First-principles data

Calculations on the aqueous cleavage of the In-P bond of In(OH)2(H2O)-PH2 (a cluster model of InP) by acid hydrolysis with H3O⁺ (3 further explicit waters, etchant at 1 mol/L, hydrolysis) with ωB97M-V/SMD//B3LYP-D4 (remark: this method missed its lab check; the metal has fewer neighbors than in many solids, so may react far more easily than its film; the metal may hold too few waters; ωB97M-V's barriers on metals are below measured ones) yield a solvation part of ΔG_act (continuum model, T = 25 °C) of -47.5 kJ mol⁻¹, a ΔZPE term of the free-energy barrier ΔG‡ at 25 °C of -21.5 kJ mol⁻¹, a ΔH‡_thermal (25 °C, excl. ZPE) of 0.8 kJ mol⁻¹ and an entropic contribution (−TΔS‡) to the Gibbs free energy of activation at 25 °C of -3.6 kJ mol⁻¹.